First-principles data

We ran HSE06+D3(BJ)//r2SCAN+rVV10 on Ni₁ on 3% biaxially strained (tensile) monolayer MoS2 (remark: the same calculation in r2SCAN+rVV10 missed its lab check on metal adatoms; D3's coefficients switch near this geometry) and found that its adsorption energy relative to the free atom (negative = bound) is -2.529 eV.

We ran PBEsol on a single Ru adatom on Mg-substituted Ta(110) (Mg in 1/4 of the top layer) (remark: the same calculation in r2SCAN+rVV10 missed its lab check on metal adatoms; the adatom is metastable, as it's lower once it enters or rearranges the surface; the added element's arrangement is assumed) and found that its adsorption energy relative to the free atom (negative = bound) is -7.817 eV.

When a single Cu adatom on Ag(111) under 1.5% of biaxial tension is calculated with r2SCAN+rVV10 (remark: this method missed its lab check on metal adatoms), the adsorption energy relative to the free atom (negative = bound) is -2.776 eV.

We ran rev-vdW-DF2 on an individual Al atom on an uncovered RuO2(110) substrate (remark: the same calculation in r2SCAN+rVV10 missed its lab check on metal adatoms) and found that its adsorption energy relative to the free atom (negative = bound) is -4.470 eV.

When a single Cr adatom on Pd(100) is calculated with PBEsol (remark: the same calculation in r2SCAN+rVV10 missed its lab check on metal adatoms), the adsorption energy relative to the free atom (negative = bound) is -3.975 eV.

We ran RPBE on a single W adatom on the Os(0001) surface (remark: the same calculation in r2SCAN+rVV10 missed its lab check on metal adatoms) and found that its adsorption energy relative to the free atom (negative = bound) is -6.492 eV.

We ran r2SCAN+rVV10 on a single Co adatom on Ag-substituted Mo(110) (Ag in 1/4 of the top layer) (remark: this method missed its lab check on metal adatoms; functionals disagree on its spin; the added element's arrangement is assumed) and found that its adsorption energy relative to the free atom (negative = bound) is -4.226 eV.

When an isolated Ti adatom on Al(111) under 3% biaxial compressive strain is calculated with PBEsol (remark: the same calculation in r2SCAN+rVV10 missed its lab check on metal adatoms; functionals disagree on its spin), the adsorption energy relative to the free atom (negative = bound) is -3.821 eV.

When a single Ni atom on pristine α-Al2O3(0001) is calculated with PBEsol (remark: the same calculation in r2SCAN+rVV10 missed its lab check on metal adatoms; functionals disagree on its spin), the adsorption energy relative to the free atom (negative = bound) is -1.995 eV.

When a single Al adatom on the Ir(100) surface is calculated with PBEsol (remark: the same calculation in r2SCAN+rVV10 missed its lab check on metal adatoms), the adsorption energy relative to the free atom (negative = bound) is -5.888 eV.

When a single Y adatom on monolayer MoTe2 is calculated with PBEsol (remark: the same calculation in r2SCAN+rVV10 missed its lab check on metal adatoms; a closer site of lower spin may have been missed), the adsorption energy relative to the free atom (negative = bound) is -2.190 eV.

When a single Ag adatom on Pt(111) under 3% of biaxial tension is calculated with PBEsol (remark: the same calculation in r2SCAN+rVV10 missed its lab check on metal adatoms), the adsorption energy relative to the free atom (negative = bound) is -3.018 eV.

We ran r2SCAN+rVV10 on Zn/β-Mo2N(001) (single adatom, clean surface) (remark: this method missed its lab check on metal adatoms; the slab's magnetism may be an artefact) and found that its adsorption energy relative to the free atom (negative = bound) is -1.794 eV.

We ran PBEsol on one Bi atom adsorbed on Si(111) with each topmost Si atom capped by a single Cl (remark: the same calculation in r2SCAN+rVV10 missed its lab check on metal adatoms; the adatom is metastable, as it's lower once it enters or rearranges the surface) and found that its adsorption energy relative to the free atom (negative = bound) is -0.077 eV.

When a single Mg adatom on diamond(111) with one H on each top C atom is calculated with PBEsol (remark: the same calculation in r2SCAN+rVV10 missed its lab check on metal adatoms), the adsorption energy relative to the free atom (negative = bound) is -0.077 eV.

We ran RPBE on a single Bi adatom on the Fe(100) surface (remark: the same calculation in r2SCAN+rVV10 missed its lab check on metal adatoms) and found that its adsorption energy relative to the free atom (negative = bound) is -3.347 eV.